{"compound": "fluorinated (-111) face of monoclinic-phase HfO2 carrying 18.3 fluorine atoms per square nanometer", "system": "F atom (in a molecule with no bond to the surface; bonded to Cl; F-Cl 1.63 Å) of intact adsorbed ClF3, at a coverage of 0.76/nm²", "method": "r2SCAN ΔSCF on r2SCAN+rVV10 geometries", "remark": "not checked against measurements; the surface is metastable, as it has a lower form; partly dissociated, with a bond stretched by over 18%; a bond of the surface opens", "initial-state part of the F 1s shift (relative to F bonded to Cl in gaseous ClF3, 1.71 Å from its heavy neighbour) [eV]": 3.12}
{"compound": "O dangling bond (backbond to one Ge) near the GeO2-on-Ge(110) interface", "system": "d_int = 1.6 Å (in a-GeO2, from interface #1)", "method": "r²SCAN", "remark": "one site in one model; one charge is only metastable; the defect moves or rebonds away from this site; a nearby site is lower; a lower state of another sort isn't counted; its rebonding leaves an atom further out short of a bond; the same calculation in HSE06 missed its lab check", "transition level above valence band of Ge (+1/0) [eV]": -0.96, "transition level above valence band of Ge (0/-1) [eV]": 0.29}
{"compound": "magnesium aluminum oxide spinel", "system": "point defect Y(Mg)", "method": "r²SCAN", "unpaired electrons (charge +1)": 0.0, "unpaired electrons (charge 0)": 1}
{"compound": "non-crystalline Ga2O3", "system": "O atom (neighbours Ga at 1.84 Å (which has 4 O), Ga at 1.92 Å (4 O), Ga at 1.95 Å (4 O)), 1 eV broadening applied, energies calibrated with the experimental ZnO peak, for defect-free quenched realization 7 after reorganising to a lower-energy structure", "method": "r2SCAN with half a core hole", "remark": "not checked against measurements; a learned potential made the glass", "peak cross-section of the O K-edge absorption (1st of 3 peaks) [Mb]": 1.55, "peak cross-section of the O K-edge absorption (2nd of 3 peaks) [Mb]": 0.62, "peak cross-section of the O K-edge absorption (3rd of 3 peaks) [Mb]": 0.55}
{"compound": "reaction O2* → 2 O* on Rh(211) precovered with 1.7 hfac per nm²", "system": "1.78 nm² cell, hfac: hexafluoroacetylacetonate", "method": "RPBE//rev-vdW-DF2", "remark": "the layer has a lower arrangement that the search missed; the search may have missed a lower arrangement of the layer; the clean surface's cell may differ in width", "energy of the transition state less that on the clean surface, both relative to the gas [eV]": 0.39}
{"compound": "disilicon dinitride oxide", "space_group": "Cmc21", "system": "N(O)-O(N), charge -1, spin 1/2, about C1 symmetry, nucleus: N with 3 Si at 1.72 to 1.75 Å, 1.75 Å from the atom with the most spin, the lower in isotropic coupling's size of 2 such", "method": "r2SCAN on HSE06 geometries", "remark": "this charge is never the stable one; in a test radical the isotropic part was over 25% off the all-electron value", "isotropic ¹⁴N hyperfine coupling a [MHz]": 26.2, "axial ¹⁴N hyperfine coupling b (A∥ = a + 2b) [MHz]": 2.86}
{"compound": "glassy GeSe2", "system": "reaction Se-Se + H2 → Se-H + H-Se of one molecule with one Se-Se bond, single bond picked as typical, 2.34 Å, attacked Se with Se/Ge neighbour counts 1/1, leaving Se with Se/Ge counts 1/1, angle 102° to the bond", "method": "PBE0-D3(BJ) on r2SCAN+rVV10 geometries", "remark": "not checked against measurements; a learned potential made the glass", "energy of the molecule beside the bond before it reacts (relative to the free gas and the empty glass) [eV]": 0.04}
{"compound": "palladium silicide", "space_group": "P-62m", "system": "point defect Zr(Pd), energetically preferred site among the inequivalent ones", "method": "PBEsol on r2SCAN geometries", "remark": "not checked against measurements; the whole cell distorts, so it may depend on the cell's size", "solution energy (against bulk Zr and bulk Pd) [eV]": -0.26}
{"compound": "amorphous indium gallium zinc oxide with an atomic ratio of In:Ga:Zn = 3:2:1", "system": "O atom (neighbours Ga at 1.90 Å (which has 4 O), Ga at 1.93 Å (4 O), Ga at 2.21 Å (5 O), In at 2.22 Å (6 O)), defect-free quenched configuration #4, spectral broadening 1 eV, measured ZnO peak used as the energy calibration standard", "method": "LAK with a full core hole on r2SCAN geometries", "remark": "not checked against measurements; a learned potential made the glass", "peak cross-section of the O K-edge absorption (1st of 2 peaks) [Mb]": 1.23, "peak cross-section of the O K-edge absorption (2nd of 2 peaks) [Mb]": 0.63}
{"compound": "hydroxylated α-cristobalite SiO2(101) (single silanols, 4.9 OH/nm²)", "system": "reaction O-SiI3* + NH3 → O-SiI2(NH2)* + HI (co-reactant's ligand exchange; following O-H* + SiI4 → O-SiI3* + HI; the grafted Si is bonded to one O of the surface), 1.63 nm² surface cell", "method": "r2SCAN+rVV10", "remark": "not checked against measurements", "adsorption energy before reaction (negative if bound) [eV]": -0.75, "reaction energy (from the separated reactants to the separated products) [eV]": -0.10, "reaction energy (from the separated reactants to the separated products, at the best site found) [eV]": -0.19, "reaction energy (from the separated reactants to the adsorbed products, before desorption) [eV]": -0.50, "desorption energy of the gaseous product [eV]": 0.40}
{"compound": "Si dangling bond (backed by two Si and one O) with added O near the interface of SiO2 on Si0.75Ge0.25(001) strained to Si", "system": "in the Si0.75Ge0.25, 0.8 Å away from interface 2", "method": "TASK", "remark": "one site in one model; shallow levels aren't counted; a lower structure may be missing; the passivant also bonds to other atoms", "stable charge with the Fermi level at the VBM of Si0.75Ge0.25 [e]": 0.00, "stable charge with the Fermi level at the CBM of Si0.75Ge0.25 [e]": -1}
{"compound": "body-centered cubic niobium metal", "system": "point defect Li(Nb)", "method": "RPBE", "remark": "the same calculation in PBEsol missed its lab check", "isotropic principal value of the elastic dipole (positive if it expands the crystal) [eV]": -2.5}
{"compound": "amorphous H12Si108 (a-Si:H, 10 at.% H)", "system": "reaction Si-Si + CH3OH → Si-OCH3 + H-Si of one molecule with one Si-Si bond, cleaving one typical 2.38 Å bond, attacked Si 4-fold and leaving Si 4-fold coordinated by Si, angles to the bond at the leaving atom 96°, 110° and 131°", "method": "rev-vdW-DF2 on r2SCAN+rVV10 geometries", "remark": "not checked against measurements; a learned potential made the glass; some cells of the glass have a lower form", "energy of the molecule beside the bond before it reacts (relative to the free gas and the empty glass) [eV]": -0.04}
{"compound": "C-for-Si substitution in the near-interface region of the SiO2/4H-SiC(11-20) stack", "system": "interface 2, depth 4.8 Å into a-SiO2, 4 oxygen neighbors", "method": "HSE", "remark": "one site in one model; shallow levels aren't counted", "stable charge across the gap of 4H-SiC [e]": 0.00}
{"compound": "cubic ZnS (F-43m) with a 3.12% Ga fraction on the Zn sublattice (8.0×10²⁰ cm⁻³)", "system": "non-SOC calculation, ordered array of neutral impurities, host at its undoped r2SCAN lattice constants", "method": "TASK on r2SCAN geometries", "remark": "not checked against measurements", "band velocity relative to the undoped band's (corrected for the array's band folding, conduction band, at the level that one electron per dopant would reach)": 0.97, "spectral weight kept by the unfolded band (conduction band, at the level that one electron per dopant would reach) [%]": 88, "share of the band on Ga (conduction band, at the level that one electron per dopant would reach) [%]": 0.8, "share of the band on the replaced atom before doping (conduction band, at the level that one electron per dopant would reach) [%]": 1.4}
{"compound": "cubic zinc telluride", "system": "Cl(Te)-H(i), orthorhombic C_2v center, charge q = 0", "method": "r²SCAN", "mean distance from H to 2 Zn neighbours (for the defect's H, 64-site cell, one k-point) [Å]": 1.712, "mean distance from Cl to 2 Zn neighbours (for the defect's Cl, 64-site cell, one k-point) [Å]": 2.391, "net spin moment [μB]": 0}
{"compound": "Si-N bond breaking in silicon nitride (modeled by the cluster Si(NH2)(OH)2-NH2) by an aqueous F⁻/NH4⁺ etchant", "system": "reactants plus 3 explicit H2O, preformed etchant complex conc. 1 M, associative mechanism", "method": "ωB97M-V/SMD//B3LYP-D4", "remark": "this method missed its lab check", "electronic energy of the reactant complex relative to the separated reactants [kJ/mol]": -52.3, "electronic energy of the first transition state relative to the separated reactants (Si-F forms) [kJ/mol]": -27.1, "electronic energy of the first intermediate relative to the separated reactants (adduct) [kJ/mol]": -50.0, "electronic energy of the second transition state relative to the separated reactants (H transfer) [kJ/mol]": -31.4, "electronic energy of the second intermediate relative to the separated reactants (adduct) [kJ/mol]": -87.6, "electronic energy of the third transition state relative to the separated reactants (Si-N breaks) [kJ/mol]": -46.3}
{"compound": "rhombohedral lanthanum aluminum oxide", "system": "point defect Mo(Al)", "method": "DD-RSH-CAM", "highest stable charge [e]": 3, "lowest stable charge [e]": -1}
{"compound": "YAG (Y3Al5O12)", "space_group": "Ia-3d", "system": "Cu on Al's site, on the 16a site with 6 O neighbours at a mean 1.92 Å", "method": "r²SCAN", "distance from the Cu atom to its nearest neighbour, O (charge -2) [Å]": 2.17, "displacement of the Cu atom from the lattice site (charge -2) [Å]": 0.03}
{"compound": "zinc-blende gallium(III) arsenide", "space_group": "F-43m", "system": "N(As)-Si(Ga), charge 0, spin 1/2, about Cs symmetry, nucleus: Ga with 1 N at 2.14 Å and 3 As at 2.49 to 2.52 Å, 3.3 Å from the atom with the most spin", "method": "r2SCAN on HSE06 geometries", "remark": "this charge is never the stable one; probably depends on the cell's size", "net spin on the atom (in its Voronoi cell) [electrons]": 0.033}
{"compound": "gas-phase protolysis Pt(CH3)3Cp + CH3C(O)OH → Pt(CH3C(O)O)(CH3)2Cp + CH4", "method": "r2SCAN-D4//ωB97X-D3(BJ)", "remark": "the same calculation in ωB97M-V missed its lab check on transition metals' reaction enthalpies", "reaction enthalpy at 298 K [kJ/mol]": -27.8}
{"compound": "clean NiAl(110)", "system": "ordered monolayer of the thiol C8H18S (R-SH → RS* + ½ H2, R = octyl), 4.33 × 10¹⁴ molecules/cm², 1 per cell", "method": "rev-vdW-DF2", "remark": "this kind of calculation missed its lab check; such tilts were far too large", "tilt of the tails from the surface normal [degrees]": 45}
{"compound": "wurtzite GaN", "space_group": "P63mc", "system": "Zn on Ga's site next to interstitial F, charge -1, Cs symmetry", "method": "r²SCAN", "bond length F-Zn (at the defect) [Å]": 1.968, "net spin moment [μB]": 1}
{"compound": "glassy ZrSiO4", "system": "reaction Si-O + NH3 → Si-NH2 + H-O of one molecule with one Si-O bond, for one 1.64 Å Si–O bond chosen for a low-energy transition state, attacked Si bonded to 4 O, leaving O bonded to 1 Si and 2 Zr at 100° and 137° to that bond", "method": "r2SCAN+rVV10", "remark": "not checked against measurements; a learned potential made the glass; other bonds change too; the search is unsure in glasses with a metal", "energy of the molecule beside the bond before it reacts (relative to the free gas and the empty glass) [eV]": -1.03}